Calculated properties

amorphous SiO2 with 4.1 OH per nm², reaction O-H* + Ru(tmm)(CO)3 → O-Ru(CO)3(tmm·H)* (Ru(tmm)(CO)3 = tricarbonyl(trimethylenemethane)ruthenium) at a full inhibitor layer of (tert-butyl)(dimethylamino)dimethylsilane (bound by SiMe2(tBu)(NMe2) + H* → SiC6H15* + C2H7N; 2.1 per nm²), 1.45 nm² cell, gas at 10 Pa by transition-state theory on rev-vdW-DF2//r²SCAN+rVV10 (remark: not checked against measurements; from a constrained structure, not a true saddle; one patch of a glass that a learned potential made; the slab has a lower form; with estimated vibrations) → activation energy of the reaction from the adsorbed state, from the local Arrhenius slope at 250 °C 1.68 eV, base-10 logarithm of the unimolecular rate constant from the adsorbed state in s⁻¹ at 250 °C -4.2, log10 k_r (reverse reaction, k_r in s⁻¹) at 250 °C 7.1, log10 of forward reaction events per site per second at 250 °C, disregarding the reverse reaction -13.1
pristine C54-TiSi2(001), reaction pyridine → C5H4N* + H* (by C-H scission), 1.57 nm² cell, gas at 10 Pa by transition-state theory on rev-vdW-DF2//r²SCAN+rVV10 (remark: this method missed its lab check on sticking probabilities; other bonds change too; the slab has a lower form) → activation energy of the reaction from the adsorbed state, from the local Arrhenius slope at 250 °C 0.43 eV, base-10 logarithm of the unimolecular rate constant from the adsorbed state in s⁻¹ at 250 °C 9.1, log10 k_r (reverse reaction, k_r in s⁻¹) at 250 °C 7.7, log10 of the reaction probability at 250 °C 0.0